DFT results

Calculations on MgHg₇S₅Se₃ in P3m1 with HSE (remark: doubtful: it includes the strain energy of another functional's geometry) yield an E_f of -0.39 eV atom⁻¹.

With MS-B86bl, we obtain for Co5Pd4Ni in P3m1 (remark: doubtful: it includes the strain energy of another functional's geometry) an E_f of 0.05 eV atom⁻¹.

Calculations on Mg4In3Ge in P4/mmm with PET-OMat-S (machine-learned potential) yield an E_f of -0.09 eV atom⁻¹.

Calculations on TiNb₃P₄ in Pmm2 with LDA (remark: doubtful: it includes the strain energy of another functional's geometry) yield an E_f of -0.91 eV atom⁻¹.

Calculations on MgZn₂O₃ in P3̄m1 with MACE-MPA-0 (machine-learned potential) yield an E_f of -1.90 eV atom⁻¹.

With rSCAN, we obtain for Rb₂PbSb₂ in Ibam (remark: doubtful: it includes the strain energy of another functional's geometry) an E_f of -0.36 eV atom⁻¹.

With optB88-vdW, we obtain for ScPd₆Te in P4/mmm an E_f of -0.49 eV atom⁻¹.

Calculations on In₃Sn in P6₃/mmc with MACE-MPA-0 (machine-learned potential) yield an E_f of 0.02 eV atom⁻¹.

Calculations on Ba₂ZnSeO₆ in Fm3̄m with HSE (remark: doubtful: it includes the strain energy of another functional's geometry) yield an E_f of -1.81 eV atom⁻¹.

With GGA-PBEsol, we obtain for Mn₂NiSn₃ in Cmmm an E_f of -0.07 eV atom⁻¹.

Calculations on Co₃PdNi₄ in C2/m with GGA-PBEsol yield an E_f of 0.03 eV atom⁻¹.

Calculations on ZrNbFe₃Co in R3m with GGA-PBEsol yield an E_f of -0.25 eV atom⁻¹.